Within r2SCAN meta-GGA, beta-BiB3O6 (P21/c) is found to have a DOS effective mass m_d* of the conduction band of 7.9 m_e, an electron effective density of states (Nc) at 300 K of 5.6e+20 per cm³, a ΔE to next CB of 0.00 eV, an effective mass (holes) of 1.6 m_e, a valence band DOS mass of 3.1 m_e and a valence band effective density of states N_v at 300 K of 1.4e+20 per cm³. Within r2SCAN+U, K2Ni3F8 (C2/m) is found to have a theoretical VBM–CBM gap of 4.88 eV. Within r2SCAN meta-GGA, orthorhombic Pd8GaAs2 (#71) is found to have a product of resistivity and electron mean free path along the least favourable axis of 20.7 ×10⁻¹⁶ Ω m². orthorhombic chromium(V) fluoride (CrF5) (#19) was studied in r2SCAN+U+rVV10, where its antiferromagnetic ordering temperature equals 7.7 K, its mean-field transition temperature T_MF equals 12 K, its Weiss temperature equals 2.5 K, its bandwidth of the spin-wave dispersion equals 9.2 meV, its maximum spin-wave velocity equals 1.6 km/s and its slowest magnon speed equals 0.97 km/s.